Within HISS, an O vacancy near the interface of monoclinic HfO2(001) on amorphous SiO2 (3.4 Å into the amorphous SiO2 from interface 1, at a site bonded to 2 Si) (remark: one site in one model; a metastable level in HSE06; the same calculation in HSE06 missed its lab check) is found to have a trap level E_t(+2/+1) above E_V of monoclinic HfO2 of 3.20 eV and a trap level E_t(+1/0) above E_V of monoclinic HfO2 of 2.75 eV.